Computed values

bixbyite In2O3 (Ia-3), Ag on In's site, charge -1, spin 1/2, on the In site with 6 O at a mean 2.19 Å, about C2 symmetry, nucleus: In with 6 O at 2.09 to 2.22 Å, 3.43 Å from the atom with the most spin, mean of 2 alike; DD-PBE0 on HSE06 geometries; quadrupolar coupling constant CQ of ¹¹⁵In 151 MHz; Voronoi atomic spin population ρ -0.001 electrons
ZnGaInO4 (P2/m, #10), vanadium incorporated on the gallium sublattice, Ga and Zn ordered in rows, charge 0, spin 1, about Cs symmetry, nucleus: In with 6 O at 2.16 to 2.23 Å, 3.64 Å from the atom with the most spin; DFT-HSE06; quadrupolar coupling constant CQ of ¹¹⁵In 190 MHz; asymmetry of the EFG tensor 0.46; Voronoi atomic spin population ρ 0.002 electrons; local s-channel spin population (PAW-sphere projection) 0.001 electrons; p contribution to the site's PAW-sphere spin magnetisation 0.001 electrons